Calculated properties

We ran LDA + Kubo-Greenwood on PBEsol geometries on amorphous ZrSi2 (melt-quenched, atoms at rest) (remark: the same calculation in r2SCAN missed its lab check on glasses; such Si-rich glasses come out far too low; a learned potential made the glass) and found that its zero-temperature resistivity is 156 micro-ohm cm. We ran PBEsol + Kubo-Greenwood on randomly placed interstitial O atoms in PtSi [Pnma] (12.0 per 100 lattice sites, atoms at rest, averaged over directions) (remark: not checked against measurements; the perfect host distorts too; part may come from the host's own distortion; the lattice partly rebuilt itself on relaxing; a cell changed shape, which a film might not allow; not fully relaxed) and found that its ρ0 is 270 micro-ohm cm and its residual resistivity per unit defect concentration is 22 μΩ cm per % of sites. When aluminum atoms randomly occupying molybdenum lattice sites in Mo₃Al [No. 223] (12.0 defects per 100 lattice sites, i.e. 16% of the Mo sublattice, static lattice, directionally averaged) is calculated with PBEsol + Kubo-Greenwood (remark: not checked against measurements), the ρ0 is 148 micro-ohm cm and the residual resistivity per unit defect concentration is 12 μΩ cm per % of sites. We ran LDA + Kubo-Greenwood on PBEsol geometries on randomly placed Cl atoms on Rh sites in RhAl [Pm-3m] (6.1 per 100 lattice sites, or 12% of the Rh sites, atoms at rest, averaged over directions) (remark: not checked against measurements; many defects may have changed form on relaxing) and found that its ρ0 is 185 micro-ohm cm and its residual resistivity per unit defect concentration is 30 μΩ cm per % of sites.